Simulation summary

formula & space group & system & theory & remark & result \\
\hline
Ag$_{3}$AuPd$_{4}$Pt & Imm2 & shear strain of +2.25% between the [001] and [100] directions & r2SCAN & - & mean nearest-neighbour distance 2.779 Å; minimum distance from Ag to its nearest neighbors 2.781 Å; d$_{max}$ from Ag to its first coordination shell 2.907 Å \\
CoIn$_{4}$Mn$_{3}$ & P4/mmm & using the Mn$_{3}$CoSn$_{4}$ cell parameters & PBEsol & doubtful & mean nearest-neighbour distance 2.786 Å; mean distance between the In site and its first-shell neighbors 2.902 Å \\